Relaxed structures from a DFT study of Ga on In's site at the P core of the 90° Shockley partial in InP (F-43m)

They can include metastable forms and reference structures, such as a clean host or a free molecule. Learned potentials proposed many of the starting structures, and made any amorphous part.

The defect in the dipole's cell (GaIn287P288), relaxed in r2SCAN:
576
Lattice="20.4103 -20.5032 0.021 22.9027 20.5032 -0.0398 0 0 16.707" pbc="T T T"
P 11.417 -10.668 0.021
In 8.95 -6.365 0.015
P 30.782 -3.871 0.005
P 37.687 -3.929 -0.005
P 8.851 -3.81 0.014
In 3.961 -2.978 0.005
In 18.93 -2.983 -0.005
In 1.105 0.427 0.002
In 8.183 0.408 0.034
P 36.876 2.936 -0.01
P 22.071 2.991 -0.013
In 17.375 3.903 -0.007
In 24.487 3.866 -0.016
P 17.438 6.447 0.002
P 24.598 6.421 -0.009
P 31.884 6.354 0.035
In 19.829 7.284 -0.007
In 27.02 7.264 -0.003
In 34.306 7.252 -0.009
P 19.837 9.835 0.001
P 27.052 9.825 -0.008
In 15.031 10.63 0.024
In 22.233 10.694 -0.012
In 29.472 10.685 0.006
P 29.438 13.247 -0.016
P 22.176 13.252 -0.018
In 17.363 14.025 -0.018
In 24.582 14.104 -0.023
In 19.633 17.492 -0.035
P 3.53 -0.441 0.065
In 31.866 3.774 0.106
P 14.97 13.179 0.061
In 14.544 0.6 0.195
In 33.182 -3.091 0.284
P 33.928 -0.619 0.896
In 12.054 0.6 1.461
P 36 -0.629 1.738
P 12.754 -3.716 1.927
In 12.675 -6.295 2.029
P 30.051 -0.504 2.001
In 25.388 0.445 1.987
In 40.844 0.448 2.037
P 11.423 3.044 2.01
In 6.753 3.896 2.03
In 13.781 3.956 2.04
In 9.061 7.281 2.027
In 23.22 17.51 2.047
P 22.836 20.056 2.045
P 17.621 -17.506 2.087
In 20.033 -16.647 2.093
P 19.911 -14.093 2.092
P 27.079 -14.061 2.065
In 15.031 -13.264 2.097
In 22.318 -13.241 2.09
P 15.038 -10.684 2.092
P 22.285 -10.684 2.086
P 29.445 -10.68 2.074
In 31.853 -9.894 2.081
In 10.216 -9.761 2.114
In 17.466 -9.821 2.093
In 24.684 -9.822 2.086
P 31.833 -7.355 2.065
P 17.525 -7.254 2.096
P 24.724 -7.266 2.082
P 10.232 -7.175 2.102
In 19.954 -6.404 2.086
In 27.123 -6.424 2.08
P 27.227 -3.865 2.073
P 5.22 -3.816 2.105
P 20.102 -3.843 2.094
In 36.51 -3.141 2.099
In 22.526 -2.969 2.076
In 29.623 -3.046 2.09
In 7.644 -2.913 2.14
In 15.281 -2.923 2.058
P 15.905 -0.435 2.117
P 22.949 -0.428 2.055
In 4.781 0.43 2.131
In 18.278 0.428 2.106
P 4.389 2.976 2.07
P 18.505 2.986 2.081
P 25.71 2.991 2.058
In 35.544 3.722 2.077
In 28.166 3.818 2.066
In 20.897 3.856 2.081
P 35.508 6.319 2.067
P 21.002 6.413 2.084
P 28.245 6.387 2.077
P 13.83 6.493 2.071
In 30.677 7.238 2.128
In 16.238 7.268 2.088
In 23.403 7.281 2.082
P 16.235 9.815 2.109
P 23.433 9.84 2.08
P 30.707 9.82 2.094
In 18.627 10.665 2.088
In 25.845 10.697 2.08
P 18.564 13.218 2.083
P 25.806 13.258 2.071
In 20.955 14.085 2.07
In 28.224 14.127 2.076
P 20.832 16.642 2.055
In 34.214 -6.542 2.213
P 33.034 2.882 2.246
P 7.235 -0.375 2.252
P 34.163 -4.003 2.405
In 32.351 0.414 2.646
P 12.318 -0.414 3.853
In 28.832 0.424 4.035
In 37.081 0.428 3.988
In 11.644 -2.88 4.087
P 26.447 -0.44 4.127
P 39.56 -0.437 4.055
P 14.916 2.987 4.117
P 36.848 2.971 4.147
P 7.873 3.105 4.14
In 39.288 3.84 4.129
In 10.263 3.941 4.11
P 10.253 6.483 4.117
P 24.432 16.647 4.14
In 19.633 17.526 4.131
P 21.225 -17.519 4.18
In 23.626 -16.661 4.183
P 16.275 -14.103 4.179
P 23.504 -14.107 4.178
In 25.899 -13.252 4.171
In 18.697 -13.245 4.178
P 11.423 -10.678 4.194
P 18.677 -10.685 4.176
P 25.852 -10.7 4.172
In 28.248 -9.874 4.167
In 13.837 -9.764 4.171
In 21.091 -9.831 4.175
P 21.143 -7.272 4.173
P 28.249 -7.332 4.171
P 13.866 -7.18 4.15
In 30.66 -6.595 4.18
In 16.319 -6.362 4.181
In 23.548 -6.403 4.169
In 9.03 -6.235 4.193
P 30.641 -4.072 4.164
P 37.698 -3.903 4.201
P 16.434 -3.798 4.188
P 23.688 -3.847 4.164
P 9.065 -3.629 4.198
In 3.935 -2.991 4.183
In 18.902 -2.964 4.176
In 26.092 -2.986 4.159
P 3.534 -0.448 4.174
P 19.364 -0.432 4.232
In 1.131 0.433 4.15
In 14.712 0.412 4.191
In 21.794 0.436 4.174
P 29.359 2.944 4.179
P 22.088 2.988 4.162
In 17.307 3.837 4.16
In 24.505 3.856 4.151
P 17.4 6.396 4.177
P 24.616 6.419 4.161
P 31.881 6.351 4.241
In 34.311 7.239 4.162
In 12.648 7.296 4.166
In 19.796 7.253 4.169
In 27.037 7.276 4.164
P 12.632 9.837 4.172
P 19.818 9.81 4.174
P 27.08 9.846 4.162
In 15.043 10.616 4.208
In 22.215 10.678 4.168
In 29.502 10.732 4.173
P 22.159 13.236 4.16
P 29.508 13.314 4.157
In 17.382 14.044 4.185
In 24.565 14.092 4.155
In 31.851 3.772 4.328
P 15.013 13.156 4.26
In 8.357 0.587 4.382
In 32.926 -3.126 4.484
P 32.253 -0.637 5.124
In 10.843 0.591 5.652
P 30.175 -0.637 5.947
P 36.12 -0.501 6.134
In 40.816 0.433 6.146
In 29.584 -3.131 6.239
In 25.362 0.459 6.245
P 11.429 3.041 6.174
In 20.888 3.842 6.245
In 28.132 3.848 6.245
In 13.816 3.871 6.223
P 13.824 6.431 6.244
In 9.063 7.276 6.219
In 23.401 7.267 6.247
In 25.842 10.681 6.249
P 25.797 13.241 6.24
In 20.956 14.093 6.248
In 28.213 14.104 6.238
P 20.828 16.653 6.223
In 23.217 17.521 6.226
P 22.845 20.072 6.193
P 17.598 -17.517 6.261
In 20.017 -16.661 6.266
P 19.901 -14.103 6.27
P 27.079 -14.066 6.273
In 22.31 -13.251 6.268
In 15.073 -13.22 6.268
P 15.055 -10.653 6.256
P 22.277 -10.692 6.266
P 29.446 -10.68 6.258
In 31.847 -9.871 6.29
In 10.218 -9.765 6.28
In 17.482 -9.811 6.264
In 24.676 -9.83 6.258
P 17.537 -7.252 6.257
P 24.71 -7.276 6.261
P 31.831 -7.331 6.314
P 10.232 -7.178 6.277
In 27.112 -6.451 6.262
In 19.964 -6.403 6.264
In 12.674 -6.297 6.262
P 27.191 -3.897 6.259
P 5.199 -3.846 6.262
P 20.109 -3.847 6.254
P 12.742 -3.713 6.268
In 22.532 -2.977 6.257
In 36.502 -3.049 6.273
In 7.611 -2.921 6.264
In 15.249 -2.907 6.298
P 6.989 -0.433 6.315
P 22.957 -0.438 6.26
In 4.62 0.424 6.297
In 18.119 0.434 6.304
P 4.379 2.982 6.257
P 18.482 2.981 6.251
P 25.691 3.003 6.251
In 35.637 3.846 6.277
In 6.754 3.886 6.256
P 20.997 6.403 6.253
P 28.235 6.409 6.261
P 35.557 6.406 6.253
In 16.222 7.251 6.269
In 30.664 7.265 6.305
P 16.23 9.801 6.298
P 23.43 9.828 6.251
P 30.702 9.839 6.269
In 18.624 10.651 6.264
P 18.572 13.203 6.27
In 34.225 -6.531 6.367
P 15.658 -0.37 6.413
P 33.218 2.94 6.428
P 34.187 -3.986 6.481
In 33.842 0.465 6.818
P 10.572 -0.434 8.028
In 29.134 0.417 8.198
In 37.358 0.405 8.166
In 25.893 -13.202 8.345
P 25.871 -10.652 8.347
In 28.274 -9.821 8.343
P 13.896 -7.228 8.327
In 16.338 -6.392 8.349
P 16.485 -3.838 8.343
P 23.7 -3.837 8.349
In 18.931 -2.983 8.348
In 26.107 -2.962 8.343
In 11.27 -2.902 8.259
P 39.743 -0.454 8.279
P 19.364 -0.449 8.341
P 26.644 -0.435 8.26
In 21.767 0.443 8.325
P 36.877 2.937 8.345
P 7.931 2.984 8.323
P 22.071 2.991 8.339
P 29.394 2.962 8.312
P 14.999 3.113 8.331
In 10.291 3.897 8.274
In 17.375 3.903 8.345
In 24.487 3.866 8.336
In 39.292 3.855 8.324
P 10.251 6.445 8.3
P 24.598 6.421 8.343
In 12.645 7.273 8.333
In 19.83 7.284 8.345
In 34.307 7.252 8.346
P 27.052 9.825 8.345
In 22.233 10.694 8.34
P 29.438 13.247 8.337
P 22.176 13.252 8.334
In 24.582 14.104 8.329
P 24.451 16.661 8.313
In 19.633 17.492 8.32
P 21.215 -17.521 8.356
In 23.613 -16.658 8.361
P 16.281 -14.089 8.361
P 23.509 -14.098 8.356
In 18.703 -13.235 8.361
P 11.418 -10.667 8.375
P 18.679 -10.673 8.358
In 13.844 -9.797 8.352
In 21.095 -9.82 8.357
P 21.153 -7.259 8.359
P 28.302 -7.267 8.353
In 8.95 -6.365 8.368
In 23.568 -6.399 8.362
In 30.7 -6.437 8.413
P 30.782 -3.871 8.363
P 37.686 -3.929 8.351
P 8.85 -3.811 8.367
In 3.961 -2.978 8.359
P 3.529 -0.441 8.42
In 1.105 0.427 8.355
In 8.183 0.408 8.388
P 17.439 6.447 8.354
P 31.884 6.357 8.391
In 27.02 7.264 8.35
P 12.628 9.821 8.359
P 19.838 9.835 8.352
In 15.03 10.632 8.387
In 29.472 10.685 8.359
In 17.364 14.025 8.356
In 14.543 0.599 8.546
In 31.866 3.777 8.465
P 14.97 13.181 8.458
In 33.182 -3.087 8.636
P 33.931 -0.617 9.249
In 12.054 0.598 9.815
P 36.002 -0.628 10.092
P 12.753 -3.717 10.28
In 25.386 0.446 10.341
P 17.624 -17.505 10.442
In 20.036 -16.645 10.447
P 19.915 -14.091 10.446
P 27.081 -14.056 10.419
In 22.323 -13.237 10.445
P 15.037 -10.685 10.446
P 22.293 -10.679 10.442
P 29.445 -10.678 10.427
In 17.466 -9.821 10.447
In 24.693 -9.816 10.443
P 24.754 -7.261 10.449
In 19.95 -6.402 10.444
In 12.674 -6.295 10.382
P 27.232 -3.865 10.431
P 20.1 -3.841 10.448
In 22.524 -2.966 10.43
In 15.28 -2.924 10.41
P 30.055 -0.532 10.365
P 22.946 -0.425 10.408
In 40.846 0.449 10.391
P 4.39 2.979 10.423
P 11.423 3.042 10.364
P 18.505 2.985 10.433
P 25.708 2.993 10.412
In 35.542 3.719 10.432
In 28.163 3.819 10.423
In 6.753 3.899 10.384
In 13.784 3.947 10.396
In 20.898 3.855 10.433
P 35.507 6.317 10.421
P 21.003 6.413 10.435
P 28.243 6.388 10.432
P 13.837 6.482 10.431
In 9.063 7.283 10.382
In 16.243 7.265 10.443
In 23.403 7.281 10.434
P 23.434 9.84 10.432
P 30.706 9.82 10.448
In 18.632 10.662 10.443
In 25.846 10.697 10.432
P 18.577 13.215 10.443
P 25.808 13.259 10.423
In 20.964 14.086 10.426
In 28.225 14.127 10.429
P 20.834 16.642 10.409
In 23.222 17.512 10.401
P 22.838 20.059 10.4
In 15.03 -13.264 10.451
In 31.839 -9.857 10.466
In 10.215 -9.762 10.468
P 17.522 -7.254 10.451
P 10.231 -7.175 10.455
In 27.162 -6.424 10.459
P 5.22 -3.816 10.459
In 29.638 -3.082 10.469
In 36.511 -3.14 10.454
In 7.644 -2.913 10.493
P 15.905 -0.437 10.468
In 4.781 0.432 10.484
In 18.278 0.428 10.458
In 30.676 7.239 10.483
P 16.241 9.81 10.464
P 31.762 -7.308 10.572
In 34.176 -6.539 10.596
P 7.234 -0.375 10.606
P 33.033 2.874 10.602
P 34.162 -4 10.757
In 32.352 0.403 11.003
P 12.318 -0.416 12.206
In 37.083 0.427 12.341
In 11.644 -2.882 12.44
P 39.562 -0.437 12.409
In 28.83 0.416 12.385
P 21.231 -17.513 12.534
In 23.633 -16.651 12.536
P 16.276 -14.103 12.532
P 23.517 -14.094 12.532
In 18.698 -13.244 12.532
In 25.913 -13.23 12.524
P 11.421 -10.68 12.547
P 18.679 -10.684 12.53
P 25.881 -10.672 12.526
In 13.835 -9.765 12.525
In 21.094 -9.829 12.528
In 28.282 -9.833 12.521
P 21.149 -7.27 12.526
P 28.399 -7.281 12.525
P 13.863 -7.181 12.504
Ga 30.654 -6.564 12.535
In 16.314 -6.362 12.535
In 23.554 -6.402 12.522
In 9.03 -6.235 12.546
P 30.646 -4.198 12.525
P 16.432 -3.798 12.542
P 23.687 -3.845 12.517
In 3.936 -2.989 12.537
In 18.899 -2.963 12.53
In 26.091 -2.986 12.512
P 3.536 -0.446 12.528
P 26.443 -0.439 12.48
In 1.134 0.438 12.504
In 14.714 0.405 12.545
In 21.791 0.438 12.527
P 29.357 2.937 12.533
P 14.92 2.979 12.47
P 22.086 2.99 12.515
P 36.849 2.97 12.5
P 7.873 3.106 12.494
In 17.309 3.833 12.513
In 39.288 3.84 12.483
In 10.264 3.94 12.463
In 24.503 3.857 12.505
P 17.406 6.392 12.53
P 24.615 6.42 12.515
P 10.254 6.483 12.471
In 34.309 7.236 12.516
In 12.649 7.293 12.519
In 19.801 7.25 12.523
In 27.035 7.279 12.517
P 12.638 9.831 12.525
P 19.825 9.807 12.527
P 27.079 9.848 12.516
In 22.22 10.678 12.521
In 29.501 10.733 12.527
P 22.168 13.235 12.514
P 29.507 13.314 12.511
In 17.385 14.043 12.537
In 24.572 14.093 12.509
P 24.434 16.648 12.494
In 19.636 17.527 12.485
P 37.701 -3.904 12.554
P 9.065 -3.629 12.552
P 19.362 -0.431 12.586
P 31.879 6.348 12.594
In 15.047 10.614 12.56
P 15.018 13.153 12.612
In 8.358 0.588 12.735
In 31.848 3.769 12.681
In 32.909 -3.166 12.839
P 32.247 -0.672 13.47
In 10.843 0.59 14.005
P 30.167 -0.669 14.287
P 31.766 -7.285 14.515
P 36.121 -0.504 14.485
In 40.817 0.434 14.5
P 11.43 3.04 14.527
P 22.847 20.074 14.545
P 17.6 -17.516 14.614
In 20.02 -16.659 14.619
P 19.904 -14.101 14.622
P 27.081 -14.062 14.626
In 15.071 -13.222 14.621
In 22.314 -13.247 14.62
P 15.053 -10.655 14.609
P 22.284 -10.688 14.618
P 29.448 -10.678 14.613
In 10.217 -9.766 14.634
In 17.481 -9.812 14.616
In 24.683 -9.826 14.608
In 31.836 -9.836 14.613
P 17.534 -7.252 14.609
P 24.741 -7.272 14.601
P 10.231 -7.179 14.631
In 27.151 -6.453 14.592
In 19.959 -6.402 14.613
In 12.672 -6.297 14.616
P 27.19 -3.9 14.61
P 5.199 -3.845 14.616
P 20.107 -3.846 14.607
P 12.741 -3.713 14.622
In 29.591 -3.169 14.574
In 36.503 -3.051 14.624
In 22.529 -2.975 14.608
In 7.611 -2.92 14.617
P 22.953 -0.436 14.613
In 25.358 0.461 14.597
P 4.38 2.984 14.611
P 18.482 2.98 14.606
P 25.689 3.004 14.604
In 20.888 3.842 14.6
In 28.13 3.85 14.594
In 35.633 3.839 14.629
In 6.754 3.89 14.609
In 13.818 3.863 14.574
P 13.831 6.421 14.59
P 20.998 6.402 14.609
P 28.233 6.41 14.613
P 35.555 6.4 14.606
In 16.227 7.247 14.62
In 9.064 7.279 14.571
In 23.401 7.268 14.602
P 16.237 9.796 14.647
P 23.431 9.828 14.607
P 30.701 9.838 14.622
In 18.629 10.648 14.616
In 25.843 10.682 14.604
P 18.584 13.2 14.616
P 25.799 13.242 14.595
In 20.964 14.094 14.599
In 28.214 14.105 14.593
P 20.83 16.654 14.577
In 23.219 17.523 14.579
In 34.186 -6.533 14.691
In 15.248 -2.908 14.653
P 6.99 -0.433 14.669
In 4.622 0.426 14.65
In 18.119 0.434 14.66
In 30.664 7.265 14.658
P 34.189 -3.99 14.838
P 15.658 -0.371 14.769
P 33.214 2.925 14.777
In 33.836 0.446 15.163
P 10.573 -0.434 16.382
In 29.129 0.418 16.534
In 37.356 0.404 16.519
In 11.27 -2.901 16.613
P 39.741 -0.454 16.631
P 26.641 -0.435 16.61
In 10.291 3.898 16.626
P 21.215 -17.521 16.71
In 23.613 -16.658 16.715
P 16.28 -14.09 16.713
P 23.509 -14.098 16.71
In 18.702 -13.235 16.713
In 25.892 -13.202 16.699
P 18.678 -10.674 16.709
P 25.871 -10.653 16.701
In 13.844 -9.798 16.705
In 21.095 -9.82 16.706
In 28.274 -9.822 16.698
P 21.153 -7.26 16.702
P 28.303 -7.268 16.703
P 13.896 -7.228 16.68
In 16.337 -6.392 16.702
In 23.568 -6.4 16.693
In 30.701 -6.437 16.679
P 16.485 -3.838 16.698
P 23.698 -3.838 16.698
In 26.104 -2.963 16.692
P 19.364 -0.449 16.697
In 21.767 0.443 16.681
P 7.931 2.984 16.675
P 29.393 2.962 16.657
P 14.999 3.113 16.687
In 39.291 3.855 16.676
P 10.251 6.446 16.652
In 12.645 7.272 16.666
P 12.63 9.821 16.669
P 24.451 16.661 16.667
